{"compound": "sapphire (Al2O3)", "system": "silver interstitial defect, in the lowest-lying minimum on its diffusion path", "method": "r²SCAN", "remark": "a rival form or path lies close; not checked against measurements", "trace of the relaxation volume tensor for q = +1, EF at the VBM [Å^3]": 22.7, "ΔV_rel (q = +1, EF = EC) [Å^3]": 30.7}
{"compound": "monoclinic HfO2", "system": "cobalt interstitial defect, minimum-energy configuration at every charge state", "method": "DD-r2SCAN", "remark": "not checked against measurements", "trace of the relaxation volume tensor for q = +3, EF at the VBM [Å^3]": 6.1, "ΔV_rel (q = +3, EF = EC) [Å^3]": 9.9}
{"compound": "Au", "space_group": "Fm-3m", "system": "Ru on Au's site", "method": "r²SCAN", "remark": "it's magnetic in only some functionals", "point-defect relaxation volume from a 216-site supercell calculation [Å^3]": -2.6, "d_min(defect–Au) [Å]": 2.88, "net atomic charge of the Ru defect atom from Bader analysis [e]": 0.46, "on-site magnetic moment of the Ru point defect, component along the net moment of the supercell [Bohr magnetons]": 1.83}
{"compound": "Si", "system": "aluminum interstitial defect, minimum-energy configuration at every charge state", "method": "DD-r2SCAN", "trace of the relaxation volume tensor for q = +2, EF at the VBM [Å^3]": 12.1, "ΔV_rel (q = +2, EF = EC) [Å^3]": 6.6, "gradient of formation energy against tensile biaxial strain, (001) plane, charge +2, p-type limit (EF at VBM) [meV/%]": -94, "dE_f/dε (uniaxial stress ∥ [110], tensile ε > 0, q = +2, EF = E_VBM) [meV/%]": -44}
{"compound": "SiC", "space_group": "P6_3mc, hexagonal", "system": "Ge_C at the (4,4) quadruple Shockley stacking fault (4SSF) on (0001), 4H polytype, Zhdanov symbol read towards the Si-terminated face, charge state q = 0", "method": "r2SCAN (VASP)", "ΔV_rel at a site remote from the fault plane [Å^3]": 16.5}
{"compound": "AlN", "system": "boron-carbon pair (B_{Al}–C_{N}), minimum-energy configuration at every charge state", "method": "DD-r2SCAN", "remark": "not checked against measurements", "trace of the relaxation volume tensor for q = -1, EF at the VBM [Å^3]": -5.5, "ΔV_rel (q = -1, EF = EC) [Å^3]": -12.5, "gradient of formation energy against tensile biaxial strain, (001) plane, charge -1, p-type limit (EF at VBM) [meV/%]": -3, "strain sensitivity of the defect formation energy under [100] uniaxial tensile stress, signed minimum over orientations (q = -1, Fermi level at VBM) [meV/%]": -5, "max ∂E_form/∂ε for [100] uniaxial stress, tension positive, maximum taken over orientations, charge state q = -1, εF = VBM [meV/%]": 6}
{"compound": "alpha-quartz SiO2", "space_group": "P3221", "system": "F on O's site next to a vacancy of O, in its lowest form at each charge", "method": "r²SCAN", "remark": "not checked against measurements", "trace of the relaxation volume tensor for q = -1, EF at the VBM [Å^3]": -9.9, "ΔV_rel (q = -1, EF = EC) [Å^3]": -24.8, "gradient of formation energy against tensile biaxial strain, (001) plane, charge -1, p-type limit (EF at VBM) [meV/%]": 19, "strain sensitivity of the defect formation energy under [100] uniaxial tensile stress, signed minimum over orientations (q = -1, Fermi level at VBM) [meV/%]": -16, "max ∂E_form/∂ε for [100] uniaxial stress, tension positive, maximum taken over orientations, charge state q = -1, εF = VBM [meV/%]": 35}
{"compound": "beta-Ga2O3", "space_group": "C2/m, monoclinic", "system": "iron substitutional on gallium, minimum-energy configuration at every charge state", "method": "DD-r2SCAN", "remark": "the spin is unsure; not checked against measurements", "trace of the relaxation volume tensor for q = +1, EF at the VBM [Å^3]": -0.8, "ΔV_rel (q = +1, EF = EC) [Å^3]": 6.4}
{"compound": "wurtzite GaN", "space_group": "P63mc", "system": "interstitial F, in the lowest form on its migration path", "method": "r²SCAN", "remark": "a rival form or path lies close; not checked against measurements", "trace of the relaxation volume tensor for q = -1, EF at the VBM [Å^3]": 8.3, "ΔV_rel (q = -1, EF = EC) [Å^3]": 2.6}
{"compound": "ZnO", "system": "zinc vacancy defect, minimum-energy configuration at every charge state", "method": "HSE", "remark": "not checked against measurements", "relaxation volume of the defect with charge 0 [Å^3]": 4.7, "slope of the defect formation energy versus biaxial strain in the (001) plane (tensile positive) for charge state 0 [meV/%]": -42, "lowest slope of formation energy vs. tensile strain among defect orientations, uniaxial stress along [100], charge 0 [meV/%]": -17, "dE_f/dε for uniaxial stress ∥ [100] (ε > 0 in tension, q = 0, max. over orientations) [meV/%]": -9}
{"compound": "Ni", "space_group": "Fm-3m", "system": "W on Ni's site", "method": "RPBE", "remark": "this method missed its lab check", "relaxation volume [Å^3]": 4.4, "rate of change of formation energy with (111) in-plane biaxial tensile strain [meV/%]": -70, "dE_f/dε (uniaxial stress ∥ [100], tensile ε > 0) [meV/%]": -14}
{"compound": "monoclinic ZrO2", "space_group": "P2_1/c, monoclinic", "system": "titanium substitutional on zirconium, minimum-energy configuration at every charge state", "method": "DD-r2SCAN", "remark": "not checked against measurements", "trace of the relaxation volume tensor for q = -1, EF at the VBM [Å^3]": -1.2, "ΔV_rel (q = -1, EF = EC) [Å^3]": -1.5}
{"compound": "bixbyite In2O3", "space_group": "Ia-3, cubic", "system": "cadmium substitutional on indium, minimum-energy configuration at every charge state", "method": "HSE", "remark": "not checked against measurements", "relaxation volume of the defect with charge 0 [Å^3]": 2.7}
{"compound": "cubic diamond (C)", "system": "iron interstitial defect, in the lowest-lying minimum on its diffusion path", "method": "HSE", "remark": "the same calculation in r2SCAN missed its lab check", "trace of the relaxation volume tensor for q = +1, EF at the VBM [Å^3]": 14.6, "ΔV_rel (q = +1, EF = EC) [Å^3]": 15.4}
{"compound": "hexagonal La2O3", "system": "nitrogen-hydrogen pair (N_{O}–H_{i}), minimum-energy configuration at every charge state", "method": "HSE", "remark": "the pair may not be bound; not checked against measurements", "trace of the relaxation volume tensor for q = -2, EF at the VBM [Å^3]": 8.2, "ΔV_rel (q = -2, EF = EC) [Å^3]": 6.5, "gradient of formation energy against tensile biaxial strain, (001) plane, charge -2, p-type limit (EF at VBM) [meV/%]": -126, "dE_f/dε (uniaxial stress ∥ [100], tensile ε > 0, q = -2, EF = E_VBM) [meV/%]": -21}